First-principles data

formula; symmetry; system; theory; remark; result
anatase (titanium dioxide); -; Cu_Ti, atoms exchanged with reservoirs of the pure elements; r2SCAN with HSE06 band edges; not checked against measurements; "E_form (EF at midgap) 9.49 eV; ground-state defect charge for EF − EV = Eg/2 -1 e"
cubic Y2O3; Ia-3; Ta on Y's site, on the 24d site with 6 O neighbours at a mean 2.28 Å, with the pure elements as reservoirs; HSE06; "a hybrid suits this metal reservoir poorly; not checked against measurements"; "E_form (EF at midgap) 1.06 eV; ground-state defect charge for EF − EV = Eg/2 2 e; charge-state +2 formation energy (EF at the VB maximum) -4.59 eV; charge-state +1 formation energy (EF at the VB maximum) 0.07 eV; charge-state 0 formation energy (EF at the VB maximum) 4.73 eV; charge-state -1 formation energy (EF at the VB maximum) 9.92 eV"
1T-hafnium disulfide; P-3m1; C_i, atoms exchanged with reservoirs of the pure elements; r2SCAN+rVV10 with HSE06 band edges; "a lower state may be missing; not checked against measurements"; "E_form (EF at midgap) 3.91 eV; ground-state defect charge for EF − EV = Eg/2 0.00 e"
zinc-blende GeSi; -; Na_Ge, atoms exchanged with reservoirs of the pure elements; HSE06; "not converged with the cell's size; not checked against measurements"; "E_form (EF at midgap) 4.31 eV; ground-state defect charge for EF − EV = Eg/2 -1 e; charge-state -1 formation energy (EF at the VB maximum) 4.86 eV; charge-state -2 formation energy (EF at the VB maximum) 5.59 eV"
HZO; P21; Si_i, ordered alloy, elemental reference states for all atomic chemical potentials; r2SCAN with HSE06 band edges; "a lower state may be missing; an unsure finite-size correction; not checked against measurements"; "E_form (EF at midgap) 1.45 eV; ground-state defect charge for EF − EV = Eg/2 4 e"
CuAu-ordered GaAlAs2; -; Ag_Ga, ordered alloy, elemental reference states for all atomic chemical potentials; rev-vdW-DF2 with HSE06 band edges; not checked against measurements; "E_form (EF at midgap) 2.16 eV; ground-state defect charge for EF − EV = Eg/2 -1 e"
B-Ta2O5; C2/c; Ru on Ta's site, with the pure elements as reservoirs; r2SCAN with HSE06 band edges; not checked against measurements; "E_form (EF at midgap) 7.75 eV; ground-state defect charge for EF − EV = Eg/2 0.00 e"
beta-silicon carbide; -; Ni_i, atoms exchanged with reservoirs of the pure elements; rev-vdW-DF2 with HSE06 band edges; "a lower state may be missing; not checked against measurements"; "E_form (EF at midgap) 3.64 eV; ground-state defect charge for EF − EV = Eg/2 0.00 e"
In3AlAs4; P-43m; Sn on Al's site, an ordered alloy, with the pure elements as reservoirs; r2SCAN+rVV10 with HSE06 band edges; not checked against measurements; "E_form (EF at midgap) 0.88 eV; ground-state defect charge for EF − EV = Eg/2 1 e"
rutile SnO2; -; Re on Sn's site, with the pure elements as reservoirs; rev-vdW-DF2 with HSE06 band edges; not checked against measurements; "E_form (EF at midgap) -0.85 eV; ground-state defect charge for EF − EV = Eg/2 2 e"
B4C; Cm; interstitial Ti, with the pure elements as reservoirs; r2SCAN with HSE06 band edges; "a lower state may be missing; not checked against measurements"; "E_form (EF at midgap) 4.71 eV; ground-state defect charge for EF − EV = Eg/2 1 e"
ferroelectric lithium tantalate; R3c; Cl_O, atoms exchanged with reservoirs of the pure elements; rev-vdW-DF2 with HSE06 band edges; "not converged with the cell's size; not checked against measurements"; "E_form (EF at midgap) 2.27 eV; ground-state defect charge for EF − EV = Eg/2 1 e"
indium gallium zinc oxide; R3m; Ca_In, atoms exchanged with reservoirs of the pure elements; HSE06; "a lower state may be missing; not checked against measurements"; "E_form (EF at midgap) -1.37 eV; ground-state defect charge for EF − EV = Eg/2 -1 e; charge-state -1 formation energy (EF at the VB maximum) 0.15 eV"
wurtzite aluminum nitride; -; Mo_Al, atoms exchanged with reservoirs of the pure elements; rev-vdW-DF2 with HSE06 band edges; not checked against measurements; "E_form (EF at midgap) 4.94 eV; ground-state defect charge for EF − EV = Eg/2 1 e"
diamond cubic silicon; -; Be_Si, atoms exchanged with reservoirs of the pure elements; r2SCAN with HSE06 band edges; not checked against measurements; "E_form (EF at midgap) 2.04 eV; ground-state defect charge for EF − EV = Eg/2 -2 e"
rhombohedral aluminum fluoride; -; Ta_i, atoms exchanged with reservoirs of the pure elements; rev-vdW-DF2 with HSE06 band edges; "a lower state may be missing; an unsure finite-size correction; not checked against measurements"; "E_form (EF at midgap) 5.73 eV; ground-state defect charge for EF − EV = Eg/2 2 e"
disilicon dinitride oxide; Cmc21; P_i, atoms exchanged with reservoirs of the pure elements; rev-vdW-DF2 with HSE06 band edges; "a lower state may be missing; not checked against measurements"; "E_form (EF at midgap) 4.53 eV; ground-state defect charge for EF − EV = Eg/2 -1 e"
alpha-tin monoxide; -; Cu_i, atoms exchanged with reservoirs of the pure elements; r2SCAN+rVV10 with HSE06 band edges; "an unsure finite-size correction; a lower state may be missing; not checked against measurements"; "E_form (EF at midgap) 1.74 eV; ground-state defect charge for EF − EV = Eg/2 1 e"
tausonite (strontium titanate); -; Sn_Sr, atoms exchanged with reservoirs of the pure elements; rev-vdW-DF2 with HSE06 band edges; not checked against measurements; "E_form (EF at midgap) 4.31 eV; ground-state defect charge for EF − EV = Eg/2 2 e"
monoclinic gallium oxide; -; Cu_Ga, 4i Wyckoff site, 6 O neighbours, mean distance 2.00 Å, chemical potentials set to the elemental phases; r2SCAN with HSE06 band edges; not checked against measurements; "E_form (EF at midgap) 4.05 eV; ground-state defect charge for EF − EV = Eg/2 0.00 e"
hexagonal lanthanum oxide; -; Si_La, atoms exchanged with reservoirs of the pure elements; rev-vdW-DF2 with HSE06 band edges; not checked against measurements; "E_form (EF at midgap) 2.12 eV; ground-state defect charge for EF − EV = Eg/2 1 e"
alpha-alumina; R-3c; Ar_i, atoms exchanged with reservoirs of the pure elements; rev-vdW-DF2 with HSE06 band edges; "a lower state may be missing; not checked against measurements"; "E_form (EF at midgap) 12.19 eV; ground-state defect charge for EF − EV = Eg/2 0.00 e"
tungstenite (tungsten disulfide); P63/mmc; Se_S, atoms exchanged with reservoirs of the pure elements; rev-vdW-DF2 with HSE06 band edges; not checked against measurements; "E_form (EF at midgap) 0.50 eV; ground-state defect charge for EF − EV = Eg/2 0.00 e"
α-molybdenum ditelluride; -; Nb_Mo, atoms exchanged with reservoirs of the pure elements; r2SCAN+rVV10 with HSE06 band edges; not checked against measurements; "E_form (EF at midgap) -0.86 eV; ground-state defect charge for EF − EV = Eg/2 -1 e"
α-arsenic triselenide; -; Ga_As, Wyckoff site 4e with 3 Se neighbors at an average distance of 2.42 Å, chemical potentials set to those of the pure elements; HSE06; not checked against measurements; "E_form (EF at midgap) -0.78 eV; ground-state defect charge for EF − EV = Eg/2 0.00 e; charge-state 0 formation energy (EF at the VB maximum) -0.78 eV"
c-boron nitride; -; Ta_i, atoms exchanged with reservoirs of the pure elements; r2SCAN with HSE06 band edges; "a lower state may be missing; not converged with the cell's size; not checked against measurements"; "E_form (EF at midgap) 19.41 eV; ground-state defect charge for EF − EV = Eg/2 1 e"
rutile GeO2; P42/mnm; Br on O's site, with the pure elements as reservoirs; HSE06; not checked against measurements; "E_form (EF at midgap) 6.41 eV; ground-state defect charge for EF − EV = Eg/2 1 e; charge-state +1 formation energy (EF at the VB maximum) 4.51 eV"
rhombohedral barium titanate; R3m; Ar_i, atoms exchanged with reservoirs of the pure elements; rev-vdW-DF2 with HSE06 band edges; "a lower state may be missing; the guest may have taken a host atom's site; not checked against measurements"; "E_form (EF at midgap) 6.82 eV; ground-state defect charge for EF − EV = Eg/2 2 e"
GeAsSe; Pnna; S_Se, atoms exchanged with reservoirs of the pure elements; HSE06; not checked against measurements; "E_form (EF at midgap) -0.12 eV; ground-state defect charge for EF − EV = Eg/2 0.00 e; charge-state 0 formation energy (EF at the VB maximum) -0.12 eV"
Ge4Se3S; P-1; Cl_S, ordered alloy, elemental reference states for all atomic chemical potentials; HSE06; not checked against measurements; "E_form (EF at midgap) 0.15 eV; ground-state defect charge for EF − EV = Eg/2 1 e; charge-state +1 formation energy (EF at the VB maximum) -0.59 eV"
α-As2Te3; C2/m; O on Te's site, on the 4i site with 3 As neighbours at a mean 2.82 Å, with the pure elements as reservoirs; rev-vdW-DF2 with HSE06 band edges; "a lower state may be missing; not checked against measurements"; "E_form (EF at midgap) -1.13 eV; ground-state defect charge for EF − EV = Eg/2 0.00 e"
t-zirconia; -; Ni_i, atoms exchanged with reservoirs of the pure elements; rev-vdW-DF2 with HSE06 band edges; "a lower state may be missing; not checked against measurements"; "E_form (EF at midgap) 2.83 eV; ground-state defect charge for EF − EV = Eg/2 2 e"